compound	space group	case	functional	remark	result
L12 Co$_3$V	-	Nb substituting for Co (Nb$_{\mathrm{Co}}$), substitution level 1/24	DFT (LDA)	-	density of states within about 0.4 eV of the Fermi level 1.099 states/eV per atom
Ag$_3$Mg$_2$Sc$_2$Zn	P$\bar{4}$m2	-	r2SCAN+D3(BJ)	-	formation energy -0.29 eV/atom
Al$_4$Ni$_5$Sc	P4/mmm	-	PET-OMat-S (machine-learned potential)	without LO-TO splitting	highest zone-center phonon frequency 357 cm-1
GeOsSc	P$\bar{6}$2m	-	DFT (LDA)	-	density of states within about 0.4 eV of the Fermi level 0.301 states/eV per atom
Ba$_7$O$_{16}$PbSi$_4$	Pm	-	WC	-	calculated band gap 4.32 eV
AgBa$_2$Si	-	(11$\bar{2}$0) thin film, slab thickness of about 9 Å, indexed in the ordered cell, Ag atoms nearest the surface replaced with Cu	hybrid DFT (HSE06)	-	largest spin moment on one atom 0.039 μB
Sb$_3$Se$_2$	R$\bar{3}$m	Te substituting for Se (Te$_{\mathrm{Se}}$), substitution level 1/14	r2SCAN+D3(BJ)	-	lattice constant a 4.084 Å; lattice constant c 29.08 Å; mean distance from the doped site to its 3 nearest neighbours 3.064 Å; change in volume per atom 1.159 %
BaPdSr$_2$(001) surface	Cmcm	slab thickness = 20.7 Å	r2SCAN+SOC	-	surface energy 0.35 J/m2
Mg4Zn2S4TeSe	Cm	-	DFT-PBEsol	-	volume 23.4 Å³/atom
Al$_2$GaNiRh$_2$Ti$_3$	Amm2	neutral Rh vacancy defect (Vac$_{\mathrm{Rh}}$), 27 atoms/cell	hybrid DFT (HSE06)	-	density of states within about 0.4 eV of the Fermi level 0.344 states/eV per atom
Si7GeSn6	Imm2	neutral Sn vacancy (site 2 of 6), 28-atom cell	DFT (r2SCAN)	-	calculated gap between filled and empty levels 0.000 eV
C$_5$Ti$_2$WZr$_2$	R3m	neutral W vacancy defect (Vac$_{\mathrm{W}}$), 40 atoms/cell	DFT (r2SCAN)	-	mean outward shift of the defect site's first shell of neighbours 0.069 Å; largest shift of a host atom 0.084 Å